amorphous phase of InGaZnO<sub>4</sub> (3 K/ps quench), O vacancy (charge +1; the missing O was bonded to 1 In, 1 Ga and 1 Zn; nearest metals In at 1.8 Å, Ga at 2.2 Å, Zn at 2.2 Å, Zn at 2.8 Å and Ga at 3.0 Å) by DFT-HSE06 (remark: not checked against measurements; a learned potential made the glass; it may ionize in a larger cell) -> energy above the average of the two neighbouring charge states (positive values indicate a form that is never stable) 0.14 eV
amorphous SiO<sub>2</sub> surface with an OH density of 4.1 nm⁻², reaction O-[C6H15Si]* + HfCl4 → O-HfCl3* + [C6H15Si]Cl at a full inhibitor layer of butyl(dimethylamino)dimethylsilane (bound by SiMe2(nBu)(NMe2) + H* → SiC6H15* + C2H7N; 2.1 per nm²), simulation cell cross-section 1.45 nm² by r2SCAN+rVV10 (remark: one patch of a glass that a learned potential made; the slab has a lower form) -> Bader charge of the reacting O atom at the transition state -1.58 e, Bader charge of the reacting Si atom at the transition state 2.84 e, Bader charge of the reacting Hf atom at the transition state 2.54 e, Bader charge of the reacting Cl atom at the transition state -0.68 e
bare Mo(110), C atom (in C10H14CuO4; bonded to 3 H and C, and to Mo of the surface) of the adsorbed product of the step Cu(acac)2 → Cu(acac)* + acac*, coverage 0.89 per nm² by RPBE ΔSCF on r2SCAN+rVV10 geometries (remark: not checked against measurements; the product may have lower forms) -> work-function-corrected C 1s binding energy shift vs. C with 4 bonded H neighbours in CH<sub>4</sub> vapour (Φ of the adsorbate-free surface added) -1.36 eV
gas-phase ligand exchange SiH2Cl2 + Al(N(CH3)2)3 → SiHCl2N(CH3)2 + AlH(N(CH3)2)2 by ωB97X-D3(BJ) -> TS entropy at 298 K and 1 bar relative to separated reactants (singlet pathway, step 2 of 2) -197.2 J/(mol K), zero-point vibrational energy (ZPVE) of the transition state relative to the separated reactants for singlet step 2 of 2 10.3 kJ mol⁻¹
clean TiN(100), tricarbonyl(2,3-dimethylbutadiene)ruthenium adsorbed on a full inhibitor layer of pyridine (bound by pyridine → C5H4N* + ½ H2; 4.5 per nm²), less one molecule per cell,, simulation cell cross-section 1.78 nm² by rev-vdW-DF2//r2SCAN+rVV10 (remark: not checked against measurements; its electronic state is in doubt) -> energy change on adsorption of the intact molecule (negative if bound) -0.40 eV
AlN(0001) with 3/4 ML NH<sub>2</sub> and 1/4 ML NH<sub>3</sub> on the top-layer Al atoms, (benzene)(1,3-cyclohexadiene)ruthenium adsorbed, simulation cell cross-section 1.00 nm² by r2SCAN+rVV10 (remark: not checked against measurements; the polar slab has an unscreened field) -> energy change on adsorption of the intact molecule (negative if bound) -0.62 eV
amorphous indium gallium oxide with an atomic In:Ga ratio of 3:1, In atom (bonded to 6 O at 2.13 to 2.60 Å), quenched structure 2, no defects by r2SCAN with semicore states (remark: such values missed their lab check, which had only other elements; a learned potential made the glass) -> ¹¹⁵In nuclear quadrupole coupling constant (C_Q) 295 MHz
CH<sub>2</sub>CO/Ru(10-15) adsorption system by detailed balance with unit sticking on r2SCAN+rVV10//rev-vdW-DF2 (remark: the same calculation in rev-vdW-DF2 missed its lab check on binding energies) -> log10(k<sub>d</sub>/s⁻¹) for desorption at 200 °C -10.0, log10(k<sub>d</sub>/s⁻¹) for desorption at 300 °C -5.1, log10(k<sub>d</sub>/s⁻¹) for desorption at 400 °C -1.7
monoclinic Ga<sub>2</sub>O<sub>3</sub>, N<sub>i</sub>, charge +3, atom: O with 1 N at 1.39 Å and 1 Ga at 1.96 Å, 1.4 Å from the defect by HSE06 ΔSCF on r2SCAN geometries (remark: such values missed their lab check; metastable, as the same atoms form a lower defect) -> O 1s BE shift referenced to the same crystallographic site in the pristine host 3.70 eV, O 1s XPS chemical shift vs. the mean of all oxygen sites in the defect-free crystal 3.47 eV
non-crystalline Al<sub>2</sub>O<sub>3</sub> layer over a non-crystalline InGaZn<sub>4</sub>O<sub>7</sub> underlayer, Zn atom (bonded to 3 O at 1.97 to 2.09 Å and 1 C at 2.04 Å; bonded to the added C; 3.8 Å into the amorphous InGaZn4O7 from the interface) at C on O's site with added H (charge 0; spin moment 1 μB; 1.4 Å into the amorphous InGaZn4O7 from the interface) in a stack by PBEsol ΔSCF on HSE06 geometries (remark: atoms' shifts narrowly missed their lab check; one small model of the interface; the mean of any spin-split line; includes a wider rearrangement of the stack; a lower structure may be missing) -> Zn 2p BE shift vs. the same atom without the defect 0.08 eV
monoclinic (P21/c) ZrO<sub>2</sub> where La and Al occupy 6.25% and 6.25% of the cation sites and compensating vacancies occupy 3.12% of the O sites, zero stress, one Zr<sub>28</sub>La<sub>2</sub>Al<sub>2</sub>O<sub>62</sub> special quasirandom structure (SQS) by DFT-HSE06 (remark: not checked against measurements) -> short lattice constant of the pseudocubic cell 5.182 Å, intermediate pseudocubic lattice parameter 5.206 Å, largest pseudocubic lattice parameter 5.306 Å
β-Si<sub>3</sub>N<sub>4</sub>, O<sub>N</sub>-Ge<sub>Si</sub> complex, charge 0, spin 1/2, on the N site with 3 Si at a mean 1.73 Å, about Cs symmetry, nucleus: N with 3 Si at 1.75 to 1.76 Å, 2.55 Å from the atom with the most spin by r2SCAN on HSE06 geometries (remark: this charge is never the stable one) -> ¹⁴N quadrupole coupling constant e²qQ/h -1.89 MHz, spin-up minus spin-down electron count in the atom's Voronoi cell 0.070 electrons
sp²-bonded amorphous BN, one HCl molecule, at the minimum-energy site of one simulation cell, centre 3.25 Å from the closest atom of the guest-free glass, closest contact H···N = 2.16 Å by r2SCAN on r2SCAN+rVV10 geometries (remark: not checked against measurements; the glass is a bond-switching model; for the intact gas, which may also react with the glass) -> gas insertion energy E<sub>ins</sub> (w.r.t. the free gas, negative for binding) -0.33 eV
amorphous In-Ga-Zn oxide (In:Ga:Zn = 4:1:1), O vacancy (charge +1; the missing O was bonded to 3 In; nearest metals In at 1.8 Å, In at 2.3 Å, In at 2.7 Å, In at 3.8 Å and In at 3.9 Å) by LAK on r2SCAN geometries (remark: not checked against measurements; a learned potential made the glass; it may ionize in a larger cell; this form is never the stable one in HSE06) -> standard deviation σ of the entire In, Ga and H hyperfine pattern in ESR 213.9 mT, rms EPR linewidth ΔB<sub>rms</sub> (whole pattern, In, Ga and H hyperfine structure, top-contributing nucleus left out) 127.8 mT, effective fraction of the ~170-atom cell over which the spin is delocalised (participation ratio) 0.081
the gas-phase reaction CH3CH(CH3)NCH2 → CH3CHNCH2 + CH3 by ωB97M-V//PBE0-D3(BJ) (remark: not checked against measurements) -> reaction enthalpy Δ<sub>r</sub>H at T = 298 K 314.2 kJ mol⁻¹
six-coordinate site of α-AlF<sub>3</sub>(01-12), ligand transfer F* + Hacac → acac* + HF, which hands acac to a top Al atom (originally bonded to 6 F), 1.92 nm^2 surface supercell by transition-state theory on ωB97M-V//r2SCAN+rVV10 (remark: r2SCAN+rVV10 missed its lab check on barriers; a lower path may exist; the barrier may be largely the molecule's release from another site) -> lg(k/s⁻¹) at 150 °C, reactant already adsorbed -12.2, lg(k/s⁻¹) at 250 °C, reactant already adsorbed -7.4, lg(k/s⁻¹) at 350 °C, reactant already adsorbed -4.2
the aqueous cleavage of the Si-O bond of Si(OH)2F-OSiH3 (a cluster model of SiO2) by two HF, 3 further explicit waters, etchant at 1 mol/L, its parts already together, associative path by ωB97M-V/C-PCM//B3LYP-D4 (remark: this method missed its lab check; the change with temperature is unreliable) -> log10 of the reaction rate per bond in 1/s from the Eyring equation at 80 °C with the preassociated etchant complex at 1 M 2.9
HCl adsorbed on H-terminated Si(111), with one H on each top Si atom, molecular adsorption, coverage 0.87 nm⁻² by ωB97M-V//r2SCAN+rVV10 (remark: not checked against measurements) -> adsorption energy (negative if bound) -0.12 eV
Ir(ads) on Ir(111) (Zn precoverage: 9.7 atoms per nm²), cell cross-section 1.03 nm^2 by optB88-vdW//rev-vdW-DF2 (remark: the same calculation in rev-vdW-DF2 missed its lab check on clean surfaces) -> formation energy against Ir(s) 0.80 eV, coverage-induced change in adsorption energy from the clean surface (positive if weaker) -0.93 eV
bare C54 TiSi<sub>2</sub>(001) surface, reaction Hf(NMe2)4 → C8H23HfN4* + H* (by C-H scission; Hf(NMe2)4 = tetrakis(dimethylamido)hafnium) at a full inhibitor layer of 3-hexyne (bound by hexyne → C6H9* + H*; 2.6 per nm²), less one molecule per cell,, simulation cell cross-section 1.57 nm² by optB88-vdW//r2SCAN+rVV10 (remark: not checked against measurements; from a constrained structure, not a true saddle; the slab has a lower form) -> transition-state level, with the zero of energy at the separated reactants -0.70 eV, E<sub>a</sub> from the adsorbed state 1.19 eV, ΔE<sub>TS</sub>, inhibited minus uninhibited surface, each at its best site 1.60 eV
perovskite BaTiO3 with 1 Ti vacancy and 2 O vacancies in 8 formula units, lowest arrangement found, stress-free, space group Cm, pseudocubic axes a ≤ b ≤ c by r2SCAN+rVV10 (remark: not checked against measurements; includes local shifts around the defects) -> mean polar off-centring of titanium along the a axis 0.054 Å, average polar shift of Ti in the b direction 0.054 Å, mean Ti polar displacement along the c axis 0.094 Å
hydroxyl-covered monoclinic ZrO<sub>2</sub>(-111) with a bridging OH density of 4.5 × 10¹⁴ cm⁻², Si atom (in C3H9Si; bonded to 3 C, and to O of the surface) of the adsorbed product of the step O-H* + SiMe3(NMe2) → O-SiMe3* + HNMe2, surface concentration Γ = 0.75 nm⁻² by HSE06 ΔSCF on r2SCAN+rVV10 geometries (remark: not checked against measurements; the product may have lower forms) -> Si 2p3/2 core-level shift relative to Si bonded to N and 3 C in gas-phase SiMe3(NMe2) -0.38 eV
iodine transfer from adsorbed SiBrI<sub>3</sub> to the Si-terminated (10-11) surface of hexagonal MoSi<sub>2</sub> to form adsorbed SiBrI<sub>2</sub> by rev-vdW-DF2 (remark: this method missed its lab check) -> energy barrier for the surface reaction from the adsorbed initial state 0.44 eV, TS energy vs. gas-phase reactant -0.29 eV
model of the native oxide film on cobalt, wurtzite CoO(0001) with bridging OH at a surface density of 5.7 nm⁻², reaction O-H* + Ru(EtCp)2 → O-Ru(EtCp)* + EtCpH (Ru(EtCp)2 = bis(ethylcyclopentadienyl)ruthenium) at a full inhibitor layer of aniline (bound by aniline + OH* → C6H6N* + H2O; 3.6 per nm²), simulation cell cross-section 1.40 nm² by r2SCAN+rVV10 (remark: an unconfirmed saddle; other bonds change too) -> d(H–C) of the reacting pair at the TS 1.37 Å, d(Ru–O) of the reacting pair at the TS 2.16 Å, d(O–H) of the reacting pair at the TS 1.30 Å, shortest of the 5 reacting Ru–C distances at the transition state 2.30 Å, longest reacting Ru–C distance at the TS (of 5) 3.65 Å